Computed values

DFT-r2SCAN run on ordered Mg0.5Zn0.5O (space group R-3m), +3% uniaxial strain parallel to [11-20] finished: static dielectric constant = 18.0
PBE+D3(BJ) run on Be2PI (space group P3m1) finished: hole mass (harmonic mean over directions) = 0.506 m_e, shear modulus (Hill average) = 25.68 GPa, Young's modulus (Hill average) = 63.72 GPa, elastic constant C11 = 145.7 GPa, elastic constant C12 = 43.44 GPa
DFT-r2SCAN run on kappa-AlFe3C (remark: doubtful) finished: volume = 10.9 Å³/atom
DFT-PBE run on Ga10NiNd3 (space group Pmmm) finished: formation energy = -0.56 eV/atom